DFT results

With optB86b-vdW, we obtain for Ta3H2S6 (Cmcm) an energy of formation of -1.01 eV/atom.
With DFT (PBEsol), we obtain for NaBaPt2P2 (P-6m2) an energy of formation of -0.76 eV/atom.
Calculations on Li4FeO5 (I4/m, no. 87) with DFT (r2SCAN) yield an energy of formation of -1.67 eV/atom.
With DFT (r2SCAN), we obtain for Rb2Br3ClF2 (I4mm, no. 107) an energy of formation of -1.50 eV/atom.
With r2SCAN+rVV10, we obtain for BaGeP2Se6 (P21, no. 4) an energy of formation of -0.67 eV/atom.
With DFT (r2SCAN), we obtain for RbKCoH5 (Pmmm, no. 47) an energy of formation of -0.20 eV/atom.
Calculations on Mo2Al3B10 (R-3m, no. 166) with DFT (r2SCAN) yield an energy of formation of -0.18 eV/atom.
Calculations on Ca3PbSn2 (Cmcm, no. 63) with DFT (r2SCAN) yield an energy of formation of -0.72 eV/atom.
In the lab, Ag2O3 (Fdd2) shows a formation enthalpy of 33.9 kJ/mol (298 K). With DFT (r2SCAN), we obtain for Ag2O3 (Fdd2, no. 43) an energy of formation of -0.04 eV/atom.
With LAK, we obtain for NaZnP (P63/mmc) an energy of formation of -0.58 eV/atom.
Calculations on matlockite-type BaClF (P4/nmm, no. 129) with DFT (r2SCAN) yield an energy of formation of -3.64 eV/atom.
With DFT (PBE), we obtain for YAuSi (P63/mmc, no. 194) an energy of formation of -0.85 eV/atom.
With DFT (r2SCAN), we obtain for BaB2O4 (P21/c) an energy of formation of -2.88 eV/atom.
Calculations on TlP2ON3 (Ima2, no. 46) with DFT (r2SCAN) yield an energy of formation of -0.80 eV/atom.
With DFT (r2SCAN), we obtain for WReC (P3m1, no. 156) an energy of formation of 0.30 eV/atom.
With DFT (PBEsol), we obtain for SrSmO(BO3) (R32, no. 155) an energy of formation of -3.08 eV/atom.